According to LAK on r2SCAN geometries, a Zn atom (bonded to 4 O; 3.94 Å from the defect) at an O vacancy holding one H (charge -1; as H on metal; the missing O was bonded to 2 In and 2 Zn; nearest metals Zn at 1.9 Å, In at 2.0 Å, In at 2.5 Å, Zn at 2.8 Å and In at 3.5 Å) in amorphous InGaZnO4 (cooled at 270 K/ps) (remark: such values missed their lab check; a learned potential made the glass; metals trap two of the electrons, and in HSE06 such forms are almost never as stable as charge +1; includes a lasting rearrangement of the glass) has a C_Q(⁶⁷Zn) of 24.1 MHz.